Computed values

Compound & Case & Functional & Remark & Y 3d5/2 binding energy (referenced to the vacuum level of the adsorbate-free surface, calibrated to one measured line) [eV] \\
\hline
bixbyite (Ia-3) Y$_{2}$O$_{3}$ with a hydroxylated (111) face carrying bridging OH at an areal density of 3.1 nm⁻² & surface Y atom (bonded to 5 O, and to O of the adsorbate; 1.3 Å below the adsorbate-free surface's top heavy atom; one of 2 alike) beside the adsorbed product of the step O-H* + MoO2Cl2 → O-MoO2Cl* + HCl, coverage 0.52 × 10¹⁴ cm⁻² & HSE06 ΔSCF on r²SCAN+rVV10 geometries & its lab check passed, but had no case like this; its calibration, in a metal, may not carry over; the product may have lower forms; less sure for a transition metal in a compound & 160.22 \\